A metal with a share of the trapped electrons at an O vacancy (charge 0) in amorphous In-Ga-Zn oxide (In:Ga:Zn = 4:1:1) was studied in LAK on r2SCAN geometries (remark: such values missed their lab check, which had only other elements; a learned potential made the glass; some sites may ionize in a larger cell; some sites aren't minima in HSE06; some sites include a lasting rearrangement of the glass), where its unsigned ¹¹⁵In QCC (C_Q), avg. of the 7 sites with In–O CN of 5 equals 187 MHz.

Within LAK on r2SCAN geometries, the nearest metal to an H on metal at an O vacancy holding two H (charge +2) in amorphous In-Ga-Zn-O (In:Ga:Zn = 3:1:2) (remark: such values missed their lab check, which had only other elements; a learned potential made the glass; some sites include a lasting rearrangement of the glass) is found to have a 4-site mean of the magnitude of C_Q = eQV_zz/h for In-115 where the atom in question is In of 176 MHz, a min. absolute ¹¹⁵In QCC (C_Q, 4 In sites) of 154 MHz, a max. absolute ¹¹⁵In QCC (C_Q, 4 In sites) of 209 MHz and a ¹¹⁵In NQCC (C_Q) magnitude scatter (1σ, N = 4 In sites) of 26 MHz.

A metal with a share of the trapped electrons at interstitial H (charge -1; with two electrons trapped on metals) in amorphous In-Ga-O with In:Ga = 1:1 was studied in HSE06 on r2SCAN geometries (remark: such values missed their lab check, which had only other elements; a learned potential made the glass; some sites may ionize in a larger cell; some sites aren't minima in HSE06; most sites include a lasting rearrangement of the glass; most sites are probably less stable than at charge +1), where its 47-site mean of the magnitude of C_Q = eQV_zz/h for In-115 where the atom in question is In equals 311 MHz, its min. absolute ¹¹⁵In QCC (C_Q, 47 In sites) equals 144 MHz, its max. absolute ¹¹⁵In QCC (C_Q, 47 In sites) equals 502 MHz, its ¹¹⁵In NQCC (C_Q) magnitude scatter (1σ, N = 47 In sites) equals 86 MHz, its unsigned ¹¹⁵In QCC (C_Q), avg. of the 8 sites with In–O CN of 3 equals 391 MHz and its unsigned ¹¹⁵In QCC (C_Q), avg. of the 26 sites with In–O CN of 4 equals 295 MHz.

The metal atom (of those within 4 Å) whose 1s level changes most at an O vacancy (charge +2) in amorphous In-Ga-O with In:Ga = 2:1 was studied in r2SCAN (remark: such values missed their lab check, which had only other elements; a learned potential made the glass; some sites include a lasting rearrangement of the glass), where its unsigned ¹¹⁵In QCC (C_Q), avg. of the 5 sites with In–O CN of 6 equals 192 MHz.

Within HSE06 on r2SCAN geometries, a metal with a share of the trapped electrons at an O vacancy (charge 0) in amorphous In-Zn-O with In:Zn = 5:1 (remark: such values missed their lab check, which had only other elements; a learned potential made the glass; most sites may ionize in a larger cell; some sites aren't minima in HSE06; some sites include a lasting rearrangement of the glass) is found to have an unsigned ¹¹⁵In QCC (C_Q), avg. of the 7 sites with In–O CN of 5 of 235 MHz.

Within LAK on r2SCAN geometries, a metal with a share of the trapped electrons at interstitial H (charge -1; with two electrons trapped on metals) in amorphous In-Ga-Zn-O (In:Ga:Zn = 5:1:3) (remark: such values missed their lab check, which had only other elements; a learned potential made the glass; most sites may ionize in a larger cell; some sites aren't minima in HSE06; most sites include a lasting rearrangement of the glass; most sites are probably less stable than at charge +1) is found to have an unsigned ¹¹⁵In QCC (C_Q), avg. of the 7 sites with In–O CN of 5 of 210 MHz.

A metal with a share of the trapped electrons at an O vacancy (charge 0) in amorphous In2O3 was studied in HSE06 on r2SCAN geometries (remark: such values missed their lab check, which had only other elements; a learned potential made the glass; most sites may ionize in a larger cell; some sites aren't minima in HSE06; some sites include a lasting rearrangement of the glass), where its 37-site mean of the magnitude of C_Q = eQV_zz/h for In-115 where the atom in question is In equals 218 MHz, its min. absolute ¹¹⁵In QCC (C_Q, 37 In sites) equals 74 MHz, its max. absolute ¹¹⁵In QCC (C_Q, 37 In sites) equals 476 MHz, its ¹¹⁵In NQCC (C_Q) magnitude scatter (1σ, N = 37 In sites) equals 83 MHz, its unsigned ¹¹⁵In QCC (C_Q), avg. of the 5 sites with In–O CN of 3 equals 269 MHz and its unsigned ¹¹⁵In QCC (C_Q), avg. of the 21 sites with In–O CN of 4 equals 228 MHz.

Within LAK on r2SCAN geometries, a metal with a share of the trapped electrons at an O vacancy (charge 0) in amorphous In-Zn oxide (In:Zn = 2:1) (remark: such values missed their lab check, which had only other elements; a learned potential made the glass; some sites may ionize in a larger cell; some sites aren't minima in HSE06; some sites include a lasting rearrangement of the glass) is found to have an unsigned ¹¹⁵In QCC (C_Q), avg. of the 3 sites with In–O CN of 5 of 133 MHz.